Computed values

Compound  Space group  Case  Functional  Remark  Result
CNH(ads) → NH(ads) + C(ads) on Si-terminated Mo5Si3(110)  -  -  RPBE//rev-vdW-DF2  -  activation barrier from the adsorbed reactant 1.58 eV
gas-phase insertion reaction of SiCl2 with InCl3 giving In(SiCl3)Cl2  -  -  collision theory for hard spheres 5 Å across  not checked against measurements; no saddle was found, and the real rate may be far lower; may be far slower at low pressure  log10 of an upper bound on the rate constant in cm³ molecule⁻¹ s⁻¹ (100 °C, high-pressure limit) -9.6; log10 of an upper bound on the rate constant in cm³ molecule⁻¹ s⁻¹ (200 °C, high-pressure limit) -9.5; log10 of an upper bound on the rate constant in cm³ molecule⁻¹ s⁻¹ (300 °C, high-pressure limit) -9.5; log10 of an upper bound on the rate constant in cm³ molecule⁻¹ s⁻¹ (400 °C, high-pressure limit) -9.4
AlHI2_ads on copper (111)  -  -  r2SCAN+rVV10//rev-vdW-DF2  the same calculation in rev-vdW-DF2 missed its lab check on binding energies  harmonic free energy of adsorption at 10 Pa (200 °C) -1.45 eV; harmonic free energy of adsorption at 10 Pa (300 °C) -1.20 eV; harmonic free energy of adsorption at 10 Pa (400 °C) -0.94 eV
the gas-phase ion-pair formation e⁻ + YHEt2 → YHEt⁺ (rearranged) + C2H5⁻ + e⁻  -  -  PBE0-D3(BJ)//ωB97X-D3(BJ)  not checked against measurements  thermochemical threshold energy at 0 K 8.64 eV
WN (tungsten mononitride)  Pm-3m  Li dopant on a W site  PBEsol on r2SCAN geometries  not checked against measurements  solution energy (against bulk Li and bulk W) 1.81 eV
Si(100)-(2×1):H with one H bonded to each Si of every dimer  -  band of the wag of CH2 bonded to C and N (mixed with the umbrella of CH3 bonded to C; one mode per cell) at the reacting site after the step Si-H* + Hf(NEtMe)4 → Si-NEtMe* + HfH(NEtMe)3, 1.2 nm² surface cell  rev-vdW-DF2  not checked against measurements; the product may have lower forms  infrared intensity (per cell, field normal to the surface) 4.5 km/mol
uncovered (0001) face of ruthenium  -  band of the Mo-F stretch of F bonded to Mo and Ru (mixed with the skeletal bend at Ru bonded to F, Mo and 9 Ru; one mode per cell) at the reacting site after the step MoF6 → MoF5* + F*, 1.0 nm² surface cell  r2SCAN+rVV10  such values missed their lab check in r2SCAN+rVV10; the product may have lower forms  harmonic wavenumber 505 cm-1
HfZrO4 (HZO)  Pc  H at an interstitial site neighboring a F dopant on an O site, polar orthorhombic phase, Hf and Zr in alternate (001) planes, charge -2, at a 3-fold site of O, C1 symmetry, local vibrational mode: the 3rd highest of 3  r2SCAN meta-GGA  -  share of the mode's kinetic energy (on the defect's H) 0.80; share of the mode's kinetic energy (on an O 2.35 Å from the defect's H) 0.04; share of the mode's kinetic energy (on an O 2.10 Å from the defect's H) 0.03
solid In(acac)(Me)2  -  crystalline molecular solid, P-1 symmetry, primitive-cell Z = 2  rev-vdW-DF2  -  density 1.797 g/cm³; lowest optical phonon wavenumber at Γ 35 cm-1
I adlayer on the Al-terminated θ-CuAl2(001) surface  -  supercell area of 1.46 nm²  rev-vdW-DF2  not checked against measurements  mean formation energy per adsorbate (6.2 per nm², against I2(g)) -1.64 eV; mean formation energy per adsorbate (6.8 per nm², against I2(g)) -1.51 eV
the reactant complex of the gas-phase silylation Al(CH3)2Cl + SiH2Cl2 → Al(SiHCl2)(CH3)2 + HCl  -  singlet  PBE0-D3(BJ)//ωB97X-D3(BJ)  not checked against measurements  enthalpy at 298 K relative to the separated reactants -33.4 kJ/mol
Si2N2O  Cmc21  vacancy of O next to interstitial H, charge -2, spin 1/2, about C1 symmetry, nucleus: Si with 1 O at 1.65 Å and 3 N at 1.69 to 1.76 Å, 3.4 Å from the atom with the most spin  PBEsol on HSE06 geometries  the isotropic part lacks core polarization  isotropic ²⁹Si hyperfine coupling a -44.3 MHz; axial ²⁹Si hyperfine coupling b (A∥ = a + 2b) -1.24 MHz